Formula; Symmetry; Theory; Volume [Å^3/atom]
LiLuIn2; Fm-3m, No. 225; DFT (PBE); 23.2
ThSeS; P21/m, No. 11; r²SCAN+rVV10; 23.6
Zr2Ir2In; P4/mbm, No. 127; r2SCAN meta-GGA; 19.0
GdBrCl; R3m, No. 160; HSE06+D3; 26.7
Y3CBr3; R-3, No. 148; r²SCAN+rVV10; 25.6
Ba3VO3(BO3); P-3, No. 147; r²SCAN+U; 17.9
CaMg6Pt3; P-6m2, No. 187; r2SCAN meta-GGA; 20.6
NiRhVO5; C2/c, No. 15; r²SCAN+U; 12.0
Fe5Co3; R-3m, No. 166; r2SCAN meta-GGA; 11.4
SrLa2Fe2O7; P42/mnm, No. 136; r²SCAN+U; 13.2
TlSe-type InGaSe2; I4/mcm, No. 140; DFT (PBE); 26.8
FeGe3O8; P2/m, No. 10; r²SCAN+U; 9.6
Nb2InC MAX phase; -; DFT-LDA; 15.2
SmI2Br; C2/m, No. 12; r²SCAN+rVV10; 42.6
LaCo3; R-3m, No. 166; r2SCAN meta-GGA; 18.1
Y3AlC3; Pmma, No. 51; r²SCAN+D3; 17.7